[WC] orthorhombic FeGa4La2Ni [Amm2], +3.6% (001) biaxial strain: electronic density of states near the Fermi level (within about 0.2 eV) = 0.759 states/eV per atom, electron spin polarization in an energy window around EF = -2.58 %, largest local magnetic moment (spin contribution) = 2.026 Bohr magnetons
[MS2] tetragonal AlO6Sb2Ti [I4/m], at a pressure of 12 GPa: electronic density of states near the Fermi level (within about 0.2 eV) = 0.272 states/eV per atom
[DFT (PBE)] tetragonal NbO6Sr2Ti [P4/mmm], (001) plane strained biaxially by +2.25%, remaining dimensions unchanged: electronic density of states near the Fermi level (within about 0.2 eV) = 0.222 states/eV per atom, ΔE vs. the undeformed cell = 15.21 meV per atom, average in-plane stress (tensile positive) = 8.302 GPa
[DFT-LDA] Ba2Ru2N3F3 [Fmm2]: electronic density of states near the Fermi level (within about 0.2 eV) = 0.193 states/eV per atom
[DFT (PBEsol)] monoclinic Al3MoTi4 [Cm], -3% (100) biaxial strain (remark: doubtful: the average over energy may be far from the value at the Fermi level itself, and can even change the other way): electronic density of states near the Fermi level (within about 0.2 eV) = 0.895 states/eV per atom
[r2SCAN+rVV10] trigonal CNTaZr [P3m1], -0.5% (0001) biaxial strain: electronic density of states near the Fermi level (within about 0.2 eV) = 0.203 states/eV per atom, average Fermi velocity = 5.440 10⁵ m/s
[DFT (PBE)] Pb3GeSn2 [Imm2]: electronic density of states near the Fermi level (within about 0.2 eV) = 0.200 states/eV per atom
[DFT-LDA] YPbPSe [P4/mmm]: electronic density of states near the Fermi level (within about 0.2 eV) = 0.044 states/eV per atom